Simulation summary

Compound & Space group & System & Method & Remark & Isotropic hyperfine coupling constant of ⁶⁷Zn [MHz] & ⁶⁷Zn anisotropic hyperfine constant b (A∥ = a + 2b) [MHz] \\
\hline
IGZO & P2/m, #10 & substitutional antimony impurity at the gallium site, Ga and Zn ordered in rows, charge +1, spin 1/2, about Cs symmetry, nucleus: Zn with 4 O at 1.95 to 2.03 Å, 3.25 Å from the atom with the most spin, mean of 2 alike & hybrid DFT (HSE06) & this charge is never the stable one; the isotropic part lacks core polarization & 5.94 & 0.21 \\
zinc oxide & - & substitutional copper impurity at the zinc site adjacent to a substitutional nitrogen impurity at the oxygen site, charge 0, spin 1, about C1 symmetry, nucleus: Zn with 3 O at 1.96 Å and 1 N at 2.06 Å, 3.16 Å from the atom with the most spin & hybrid DFT (HSE06) & the isotropic part lacks core polarization & 3.96 & 4.25 \\